Simulation summary

crystal & space group & system & theory & remark & result \\
\hline
CuRuW & I4mm & biaxially strained by +2% in the (110) plane & AM05 & - & electronic density of states near the Fermi level (within about 0.2 eV) 0.946 states/eV per atom; average Fermi velocity 2.057 10⁵ m/s \\
Nb$_7$Si & I4/mmm & - & AM05 & - & electronic density of states near the Fermi level (within about 0.2 eV) 1.050 states/eV per atom \\
Al$_2$PtTi & P4/mmm & - & GGA-PBEsol & - & electronic density of states near the Fermi level (within about 0.2 eV) 0.373 states/eV per atom; average Fermi velocity 3.964 10⁵ m/s \\
TiMnPt2 & P4/mmm & - & SCAN+rVV10 & doubtful & electronic density of states near the Fermi level (within about 0.2 eV) 0.598 states/eV per atom; average Fermi velocity 3.415 10⁵ m/s; spin polarization near the Fermi level -87.45 %; maximum spin magnetic moment on a single atom 3.529 μ_B \\
ZnPt$_2$Fe & P4/mmm & biaxially strained by +2.4% in the (001) plane & SOGGA & - & electronic density of states near the Fermi level (within about 0.2 eV) 0.455 states/eV per atom; average Fermi velocity 5.450 10⁵ m/s; spin polarization near the Fermi level -45.02 %; maximum spin magnetic moment on a single atom 3.003 μ_B; orbital moment m$_{orb}$ of the most strongly magnetic element 0.057 μ_B; energy difference ΔE with respect to the unstrained lattice 12.35 meV/atom \\
PbAu$_2$Gd & Fm$\bar{3}$m & - & r²SCAN+SOC & - & electronic density of states near the Fermi level (within about 0.2 eV) 0.393 states/eV per atom; maximum spin magnetic moment on a single atom 6.793 μ_B; largest absolute orbital contribution to an atom's magnetic moment 0.005 μ_B \\
UAgGa & P63/mmc & - & WC & - & electronic density of states near the Fermi level (within about 0.2 eV) 1.379 states/eV per atom; spin polarization near the Fermi level 49.84 %; maximum spin magnetic moment on a single atom 2.241 μ_B \\
GaB$_2$As$_2$Sb & Imm2 & biaxially strained by +1% in the (100) plane & LDA & - & electronic density of states near the Fermi level (within about 0.2 eV) 0.135 states/eV per atom \\
LaRuCoSi2 & I-4m2 & - & HSE & - & electronic density of states near the Fermi level (within about 0.2 eV) 0.401 states/eV per atom \\
GaNi$_5$Se$_2$ & I4/mmm & biaxially strained by -3% in the (001) plane & vdW-DF-cx & - & electronic density of states near the Fermi level (within about 0.2 eV) 0.474 states/eV per atom \\
VTi$_3$C$_2$N$_2$ & R$\bar{3}$m & - & r²SCAN & - & electronic density of states near the Fermi level (within about 0.2 eV) 0.398 states/eV per atom \\
FeMn & Cmmm & biaxially strained by +2.4% in the (010) plane & r²SCAN & doubtful: it relaxed to a cell whose proportions differ from the given one's by over 8% & electronic density of states near the Fermi level (within about 0.2 eV) 0.686 states/eV per atom; spin polarization near the Fermi level -53.74 %; maximum spin magnetic moment on a single atom 3.695 μ_B; energy difference ΔE with respect to the unstrained lattice 6.705 meV/atom; mean in-plane stress (negative in compression) -1.091 GPa \\